First-principles data

We ran a mean-field microkinetic model on optB88-vdW//rev-vdW-DF2 (worse than guessing on published processes) on thermal ALD of CoSi2 on Si-terminated CoSi2(111) from Co(CH2CHCH2)(CO)3, then Si3H8 (doses: 10 Pa for 2 s then 100 Pa for 10 s, with 5 s purges) (remark: this model missed its lab check; growth from the precursor alone may be false; the model has no sink for the precursor's carbon, so any that stays limits growth; unlimited, CVD-like growth from an endless supply of gas, with solid C favoured) and found that its net per-cycle Co growth at 400 °C is 12 atoms/nm² and its net per-cycle Si growth at 400 °C is 24 atoms/nm².